Q: What does r²SCAN shifted to the HSE06 gap give for ZrCoAs (F-43m, #216)?
A: The refractive index n (λ → ∞) is 3.90, the optical dielectric constant is 15.2, the refractive index at 589 nm is 4.65, the threshold energy for direct absorption of 1 per micrometer is 2.64 eV, the theoretical energy difference ΔE (absorption onset minus band gap) is 0.79 eV and the threshold energy for direct absorption of 10 per micrometer is 2.66 eV.